We ran MN15-L on Al2LaSi2 (I4/mmm) and found that its N(E) within ~0.4 eV of EF is 0.468 states/eV per atom. We ran DFT-PBEsol on Al4Pt2RhRu (P4mm) and found that its N(E) within ~0.4 eV of EF is 0.290 states/eV per atom. When a neutral Bi vacancy in Bi3Zr4 (I-43d) (28-atom cell) is calculated with DFT-HSE06, the N(E) within ~0.4 eV of EF is 0.585 states/eV per atom. We ran DFT (LDA) on a neutral Al vacancy (next to 6 Al, 4 Ir and 4 Ni) in Al4NiRhIr2 (P4mm) (32-atom cell) and found that its N(E) within ~0.4 eV of EF is 0.284 states/eV per atom. When Cu4RhTa (F-43m) is calculated with BEEF-vdW, the N(E) within ~0.4 eV of EF is 0.395 states/eV per atom. When P replacing S (4-fold site) in Sc3S4 (Cmmm) (12.5% P) is calculated with BEEF-vdW, the N(E) within ~0.4 eV of EF is 0.203 states/eV per atom. We ran r2SCAN+D3(BJ) on Po replacing Te in VTeSe4 (C2/m) (1 in 6) and found that its N(E) within ~0.4 eV of EF is 0.320 states/eV per atom, its spin polarization near the Fermi level is 53.25 %, its cell spin magnetic moment is 6.658 μ_B and its largest on-site spin moment is 1.595 μ_B. We ran HISS on a neutral Sc vacancy in Sn3NiPd2Sc3 (P-62m) (27-atom cell) and found that its N(E) within ~0.4 eV of EF is 0.310 states/eV per atom.